Calculated properties

Compound  Case  Theory  Remark  Result
bare Ru(0001) surface  tetrakis(ethylmethylamido)hafnium adsorbed on a full inhibitor layer of acetic acid (bound by AcOH → C2H3O2* + ½ H2; 7.6 per nm²), less one molecule per cell,, 1.57 nm² supercell  transition-state theory on r2SCAN+rVV10  not checked against measurements; with estimated vibrations  decadic logarithm of the molecular desorption rate constant in s⁻¹ at 150 °C 12.9
bare (100) face of TiN  bis(ethylbenzene)molybdenum adsorbed on a full inhibitor layer of acetylacetone (enol) (bound by Hacac → C5H7O2* + ½ H2; 3.4 per nm²), less one molecule per cell,, 1.78 nm² supercell  transition-state theory on rev-vdW-DF2//r2SCAN+rVV10  not checked against measurements; its electronic state is in doubt; with estimated vibrations  decadic logarithm of the molecular desorption rate constant in s⁻¹ at 150 °C 12.4
non-crystalline HfO2 with 6.7 surface OH groups per square nanometer  tricarbonyl(trimethylenemethane)ruthenium adsorbed on a full inhibitor layer of acetic acid (bound by AcOH + OH* → C2H3O2* + H2O; 6.7 per nm²), less one molecule per cell,, 1.19 nm² supercell  transition-state theory on r2SCAN+rVV10  not checked against measurements; one patch of a glass that a learned potential made; with estimated vibrations  decadic logarithm of the molecular desorption rate constant in s⁻¹ at 150 °C 12.7
non-crystalline Al2O3 with 7.2 surface OH groups per square nanometer  WCl5 adsorbed on a full inhibitor layer of (dimethylamino)trimethylsilane (bound by SiMe3(NMe2) + H* → SiC3H9* + C2H7N; 2.7 per nm²), 1.11 nm² supercell  transition-state theory on rev-vdW-DF2//r2SCAN+rVV10  not checked against measurements; one patch of a glass that a learned potential made; the slab has a lower form; with estimated vibrations  decadic logarithm of the molecular desorption rate constant in s⁻¹ at 250 °C 12.6
bare Cu(111) surface  tetraisopropoxohafnium adsorbed on a full inhibitor layer of aniline (bound by aniline → C6H6N* + ½ H2; 5.4 per nm²), less one molecule per cell,, 1.48 nm² supercell  transition-state theory on rev-vdW-DF2//r2SCAN+rVV10  not checked against measurements; with estimated vibrations  decadic logarithm of the molecular desorption rate constant in s⁻¹ at 150 °C 11.7
bare W(110) surface  HfI4 adsorbed on a full inhibitor layer of 3-hexyne (bound by hexyne → C6H9* + ½ H2; 3.4 per nm²), 1.48 nm² supercell  transition-state theory on rev-vdW-DF2//r2SCAN+rVV10  not checked against measurements; with estimated vibrations  decadic logarithm of the molecular desorption rate constant in s⁻¹ at 150 °C 12.9
Cu native-oxide surrogate, Cu2O(100) with 5.6 bridging OH per square nanometer  tricarbonyl(trimethylenemethane)ruthenium adsorbed on a full inhibitor layer of acetylacetone (enol) (bound by Hacac + OH* → C5H7O2* + H2O; 2.8 per nm²), less one molecule per cell,, 1.43 nm² supercell  transition-state theory on rev-vdW-DF2//r2SCAN+rVV10  not checked against measurements; with estimated vibrations  decadic logarithm of the molecular desorption rate constant in s⁻¹ at 150 °C 12.7
amorphous Ta2O5 with 4.7 OH per nm²  MoO2Cl2 adsorbed on a full inhibitor layer of aniline (bound by aniline + OH* → C6H6N* + H2O; 3.9 per nm²), 1.27 nm² cell  transition-state theory on HSE06-D3(BJ)//r2SCAN+rVV10  not checked against measurements; one patch of a glass that a learned potential made; the slab has a lower form; with estimated vibrations  decadic logarithm of the molecular desorption rate constant in s⁻¹ at 250 °C 11.3; decadic logarithm of the molecular desorption rate constant in s⁻¹ at 400 °C 12.5; decadic logarithm of the molecular desorption rate constant in s⁻¹ at 550 °C 13.2
non-crystalline SiO2 with 4.1 surface OH groups per square nanometer  tricarbonyl(trimethylenemethane)ruthenium adsorbed on a full inhibitor layer of 2,2,6,6-tetramethyl-3,5-heptanedione (enol) (bound by Hthd + OH* → C11H19O2* + H2O; 1.4 per nm²), 1.45 nm² supercell  transition-state theory on r2SCAN+rVV10  not checked against measurements; one patch of a glass that a learned potential made; the reference layer relaxed to a lower form; the slab has a lower form; with estimated vibrations  decadic logarithm of the molecular desorption rate constant in s⁻¹ at 150 °C 12.3
clean C54-TiSi2(001) surface  tetrakis(dimethylamido)hafnium adsorbed on a full inhibitor layer of bis(dimethylamino)dimethylsilane (bound by SiMe2(NMe2)2 → SiC4H12N* + C2H6N*; 1.3 per nm²), 1.57 nm² supercell  transition-state theory on optB88-vdW//r2SCAN+rVV10  not checked against measurements; the slab has a lower form; with estimated vibrations  decadic logarithm of the molecular desorption rate constant in s⁻¹ at 150 °C 9.8; decadic logarithm of the molecular desorption rate constant in s⁻¹ at 250 °C 11.6; decadic logarithm of the molecular desorption rate constant in s⁻¹ at 350 °C 12.8
bare Pt(111) surface  tricarbonyl(trimethylenemethane)ruthenium adsorbed on a full inhibitor layer of ethanol (bound by EtOH → C2H5O* + ½ H2; 4.2 per nm²), less one molecule per cell,, 1.67 nm² supercell  transition-state theory on rev-vdW-DF2//r2SCAN+rVV10  not checked against measurements; with estimated vibrations  decadic logarithm of the molecular desorption rate constant in s⁻¹ at 150 °C 12.2
Si(100)-(2×1), with one H on each dimer atom, carrying the product of MoO2Br2 → MoOBr2(H)* + O* (with what it took from the surface in brackets)  H2 adsorbed, 1.18 nm² supercell  transition-state theory on optB88-vdW//r2SCAN+rVV10  not checked against measurements  decadic logarithm of the molecular desorption rate constant in s⁻¹ at 150 °C 12.2; decadic logarithm of the molecular desorption rate constant in s⁻¹ at 250 °C 12.2; decadic logarithm of the molecular desorption rate constant in s⁻¹ at 350 °C 12.2; decadic logarithm of the molecular desorption rate constant in s⁻¹ at 450 °C 12.1